compound & space group & system & method & remark & result & measured \\
\hline
PbSO3 & Pnma & - & SevenNet-l3i5 (machine-learned potential) & - & formation energy from the elements -1.30 eV/atom & formation enthalpy = -657 kJ/mol (298.15 K) \\
GeSiO$_4$ & Cc & - & HSE06@PBE & - & computed largest gap near E$_F$ 5.909 eV; computed E$_{gap}$ (HOMO-LUMO) 5.909 eV & - \\
(110) Ca$_3$BN$_3$ surface & P4/mmm & d$_{slab}$ = 7.6 Å & revPBE & doubtful: it includes the strain energy of another functional's geometry & γ$_{surf}$ 0.57 J m-2 & - \\
(11$\bar{2}$0) CdZnS$_2$ surface & P3m1 & d$_{slab}$ = 5.9 Å & GLLB-SC & - & computed electronic band gap 4.15 eV & - \\
Nb$_2$AsP & Imm2 & - & PBEsol & - & density of states within about 0.2 eV of the Fermi energy 0.173 states/eV per atom; Fermi velocity averaged over the Fermi surface 3.098 10⁵ m/s; G$_{VRH}$ 107.6 GPa; Young's modulus E in the Hill approximation 271.5 GPa; ν$_{VRH}$ 0.261; longitudinal sound velocity v$_l$ (polycrystalline) 6.704 km/s & - \\
PbSiC2 & P3m1 & - & PBEsol & - & computed largest gap near E$_F$ 0.351 eV; computed E$_{gap}$ (HOMO-LUMO) 0.351 eV & - \\
(110) LiPS$_3$ surface & C2/m & d$_{slab}$ = 5.6 Å & MACE-MPA-0 (machine-learned potential) & - & γ$_{surf}$ 0.03 J m-2 & - \\
tantalum diselenide & - & niobium substituting for tantalum in a sheet, 1 in every 12 substituted & MACE-MPA-0 (machine-learned potential) & - & energy of substitution -0.26 eV & - \\
(110) rock salt lead(II) selenide surface & Fm$\bar{3}$m & d$_{slab}$ = 13.1 Å & HSE06@PBE & - & computed minimum direct energy gap 1.166 eV & bulk PbSe (rocksalt, Fm-3m): smallest direct gap = 0.29 eV (300 K, direct) \\
(100) CoNi$_6$ surface & C2/m & d$_{slab}$ = 9.9 Å & PBEsol & - & density of states within about 0.2 eV of the Fermi energy 1.449 states/eV per atom; degree of spin polarisation around E$_F$ -75.95 %; maximum atom-resolved spin moment 1.727 μ_B & - \\
Ge$_3$Si$_8$P & Cm & two widely spaced dopants & GFN1-xTB (tight binding) & - & computed E$_{gap}$ (HOMO-LUMO) 0.000 eV & - \\
MnFeNiPt5 & Immm & - & PBEsol & - & formation energy from the elements -0.24 eV/atom & - \\
Li$_3$Ga$_2$AlS$_6$ & C2/m & - & SevenNet-0 (machine-learned potential) & - & Debye temperature from elastic constants 393.6 K & - \\
CoAu$_3$Cu$_2$Sn$_6$ & P$\bar{3}$m1 & - & vdW-DF-cx & - & density of states within about 0.4 eV of the Fermi energy 0.446 states/eV per atom & - \\
Zn$_2$PI & R3m & free-standing 2D crystal, 1-layer slab & r²SCAN+D3(BJ) & doubtful & IP 4.05 eV & - \\
(110) Hf$_3$C$_2$N surface & I4/mmm & d$_{slab}$ = 4.6 Å & r2SCAN & - & computed electronic band gap 0.00 eV & - \\
(110) thorium orthosilicate surface & I4$_1$/amd & d$_{slab}$ = 10.1 Å & HSE06 & - & computed electronic band gap 5.81 eV & - \\
Ga$_2$Al$_4$P$_2$SbAs$_3$ & P1 & - & MACE-MPA-0+D3(BJ) (machine-learned potential) & - & V/N 22.6 A^3/atom & - \\
(11$\bar{2}$0) PbSn surface & R$\bar{3}$m & d$_{slab}$ = 10.2 Å & MACE-MPA-0 (machine-learned potential) & - & γ$_{surf}$ 0.28 J m-2 & - \\
stannous sulfate & Pnma & free-standing 2D crystal, 2-layer & rev-vdW-DF2 & - & cleaving energy 0.78 J m-2 & - \\
CsCl-type thorium monophosphide & - & - & PBEsol & - & density of states within about 0.4 eV of the Fermi energy 0.669 states/eV per atom; G$_{VRH}$ 51.99 GPa; Young's modulus E in the Hill approximation 135.6 GPa; single-crystal elastic constant C11 217.8 GPa; single-crystal elastic constant C12 63.84 GPa; single-crystal elastic constant C44 39.79 GPa & - \\
Sb$_4$S$_3$Te$_3$ & Cm & - & PET-MAD-S 1.6+D3(BJ) (machine-learned potential) & - & lowest zone-center optical phonon frequency (negative if imaginary) 13.29 cm^-1 & - \\
NaNO2 & Imm2 & P substituting for O, 1 in 16 & PBEsol & - & total magnetization of the cell 0.909 μ_B; maximum atom-resolved spin moment 0.099 μ_B & - \\
β-Si3N4 & P63/m & (0001) surface, 5.9 Å film & WC & - & CBM depth below vacuum 3.93 eV & Si3N4 (amorphous): electron affinity = 2.1 eV \\
GeSnO4 & P21/c & (001) surface, 7.7 Å film & r2SCAN & - & γ$_{surf}$ 1.63 J m-2 & - \\
TaMo3S8 & Pmm2 & neutral Mo vacancy (site 3 of 3), 24-atom cell & PBE+D3(BJ) & - & density of states within about 0.4 eV of the Fermi energy 0.259 states/eV per atom & - \\
MnP-type molybdenum monoarsenide & Pnma & - & PBEsol & - & formation energy from the elements -0.27 eV/atom & - \\
Ti$_3$SiO$_8$ & C222 & - & PBEsol & - & average distance between Si and its 6 nearest neighbours 1.801 Å & - \\
CuPt-ordered InGaSb$_2$ & - & neutral missing antimony atom (next to 1 Ga and 3 In), 28-atom supercell & PBEsol & - & avg. 1NN radial relaxation around the defect (+ outward, − inward) -0.345 Å; maximum atomic displacement in the host lattice 0.658 Å & - \\
WSSe & C2/m & - & PBE+D3(BJ) & - & a-axis length 25.59 Å; unit cell dimension b 3.217 Å; c-axis length 5.565 Å; calculated density 8.734 g cm⁻³; average nearest-neighbor distance 2.448 Å; β (conventional cell) 101.8 degrees & - \\
Sn$_2$Si$_3$Ge$_5$ & C2 & - & PBEsol & - & V/N 23.8 A^3/atom & - \\
SnGeBi$_4$Te$_8$ & Cm & free-standing 2D crystal, 1-layer slab & LDA & doubtful: it includes the strain energy of another functional's geometry & formation energy from the elements -0.14 eV/atom & - \\